DFT results

Calculations on Ge_Be in Ag₂BeGeS₄ (I4̄) with r2SCAN with HSE06 band edges (remark: further charges may be stable) yield a zero-phonon line energy E_ZPL for capture of an electron by the defect with charge +2 of 1.34 eV, a Franck–Condon shift for electron capture at charge +2 of 0.63 eV, a mean phonon energy E_ph for capture of an electron by the +2 charge state of 31 meV, a lower bound on the Huang–Rhys factor S for electron capture in charge state +2 of 20.4, a classical electron capture barrier for charge state +2 of 0.20 eV and a peak emission energy E_em for electron capture at charge +2 (if radiative) of 0.70 eV.

With r²SCAN, we obtain for CaAg₄ (101) (I4/m) (top layer half a plane of Ca, then Ag) a surface energy γ of 0.95 J/m2.

With r²SCAN, we obtain for a configurationally random alloy of (ScₓGd₁₋ₓ)₂O₃ (x = 0.125) (Ia3̄) a V/N of 15.2 Å3/atom.

With HSE06, we obtain for a configurationally random alloy of Cu₂Zn₀.₇₅Mg₀.₂₅SiS₄ (Pmn2₁) a separation between the VBM and the conduction-band edge close to wave vector (0, 0, 0.4) of 3.05 eV and a separation between the VBM and the conduction-band edge close to wave vector (0, 0, 0.22) of 3.10 eV.